PBEsol gives polar orthorhombic (Pca21) ZrO2 with Sn on 3.12% of the cation sites and uncompensated vacancies on 3.12% of the O sites (stress-free, one quasi-random Zr31SnO62 cell, single domain, axis 1 the long one and 3 along the polarization as counted from fluorite) (remark: not checked against measurements) an elastic stiffness coefficient c44 (Voigt notation) of 77 GPa, an elastic stiffness coefficient c55 (Voigt notation) of 77 GPa and an elastic stiffness coefficient c66 (Voigt notation) of 106 GPa.

HSE06 predicts that polar orthorhombic (Pca21) Hf0.5Zr0.5O2 with Sm on 12.5% of the cation sites and compensating vacancies on 3.12% of the O sites (stress-free, one quasi-random Hf14Zr14Sm4O62 cell, single domain, axis 1 the long one and 3 along the polarization as counted from fluorite) (remark: not checked against measurements; the polar phase is strongly distorted) has an elastic stiffness coefficient c44 (Voigt notation) of 71 GPa, an elastic stiffness coefficient c55 (Voigt notation) of 59 GPa and an elastic stiffness coefficient c66 (Voigt notation) of 78 GPa.

r2SCAN predicts that Ga/F co-substituted polar orthorhombic ZrO₂, Ga at 3.12% of the cation sublattice and F at 1.56% of the anion sublattice (fully relaxed (zero stress), one Zr₃₁GaO₆₃F SQS realization, single ferroelectric domain, Voigt axes 1 ∥ long lattice vector and 3 ∥ P counted from fluorite) (remark: not checked against measurements) has an elastic stiffness coefficient c44 (Voigt notation) of 80 GPa, an elastic stiffness coefficient c55 (Voigt notation) of 76 GPa and an elastic stiffness coefficient c66 (Voigt notation) of 113 GPa.

PBEsol gives polar orthorhombic (Pca21) HfO2 with La on 6.25% of the cation sites and Ta on 6.25% of the cation sites ((001) film at -2% biaxial strain, one quasi-random Hf28La2Ta2O64 cell, single domain, axis 1 the long one and 3 along the polarization as counted from fluorite) (remark: not checked against measurements) an elastic stiffness coefficient c44 (Voigt notation) of 89 GPa, an elastic stiffness coefficient c55 (Voigt notation) of 93 GPa and an elastic stiffness coefficient c66 (Voigt notation) of 139 GPa.

r2SCAN gives polar orthorhombic (Pca21) Hf0.5Zr0.5O2 with Co on 6.25% of the cation sites and compensating vacancies on 3.12% of the O sites (stress-free, one quasi-random Hf15Zr15Co2O62 cell, single domain, axis 1 the long one and 3 along the polarization as counted from fluorite) (remark: not checked against measurements) an elastic stiffness coefficient c44 (Voigt notation) of 74 GPa, an elastic stiffness coefficient c55 (Voigt notation) of 74 GPa and an elastic stiffness coefficient c66 (Voigt notation) of 101 GPa.

r2SCAN+rVV10 predicts that polar orthorhombic (Pca21) ZrO2 with Al on 6.25% of the cation sites and compensating vacancies on 1.56% of the O sites ((111) film at +1% biaxial strain, one quasi-random Zr30Al2O63 cell, single domain, axis 1 the long one and 3 along the polarization as counted from fluorite) (remark: not checked against measurements) has an elastic stiffness coefficient c44 (Voigt notation) of 66 GPa, an elastic stiffness coefficient c55 (Voigt notation) of 47 GPa and an elastic stiffness coefficient c66 (Voigt notation) of 83 GPa.

r2SCAN predicts that polar orthorhombic HfO₂ (space group Pca2_1) with 3.12% of the cations replaced by In and 3.12% by Ta (fully relaxed (zero stress), one Hf₃₀InTaO₆₄ SQS realization, single ferroelectric domain, Voigt axes 1 ∥ long lattice vector and 3 ∥ P counted from fluorite) (remark: not checked against measurements) has an elastic stiffness coefficient c44 (Voigt notation) of 96 GPa, an elastic stiffness coefficient c55 (Voigt notation) of 91 GPa and an elastic stiffness coefficient c66 (Voigt notation) of 134 GPa.

HSE06 predicts that polar orthorhombic HfO₂ (space group Pca2_1) with 6.25% of the cations replaced by Gd and 6.25% by Nb (fully relaxed (zero stress), one Hf₂₈Gd₂Nb₂O₆₄ SQS realization, single ferroelectric domain, Voigt axes 1 ∥ long lattice vector and 3 ∥ P counted from fluorite) (remark: not checked against measurements) has an elastic stiffness coefficient c44 (Voigt notation) of 94 GPa, an elastic stiffness coefficient c55 (Voigt notation) of 84 GPa and an elastic stiffness coefficient c66 (Voigt notation) of 126 GPa.